HgZn2S2Se (P3m1) was studied in DFT-LDA, where its computed band gap equals 0.37 eV.

chalcopyrite AgInS2 was studied in HSE06 hybrid DFT, where its computed band gap equals 1.55 eV. In the lab, it shows a band gap of 1.9 eV (chalcopyrite, 298 K, low-temperature form).

Within HSE06 hybrid DFT, a (100) film of Pd7In (about 8 Å thick) is found to have a computed band gap of 0.00 eV.

A two-dimensional structure of ZrNbTe4 (C2/m) (1 layer) was studied in rVV10, where its computed band gap equals 0.00 eV.

the (100) Ca2SnS4 surface (Pbam) (10.6 Å film) was studied in HSE06 hybrid DFT, where its computed band gap equals 1.64 eV. In the lab, bulk Ca2SnS4 (orthorhombic) shows a band gap of 2.32 eV.

Within HISS, the (010) surface of Sr3In4Al2 (C2/m) (9.7 Å film) is found to have a computed band gap of 0.00 eV.

Within DFT (PBEsol), the (010) AgIn2SbTe2 surface (Cmc21) (11.8 Å film) is found to have a computed band gap of 0.71 eV.

Nb3VO10 (P1) was studied in GW (G0W0 from r²SCAN), where its computed band gap equals 3.30 eV.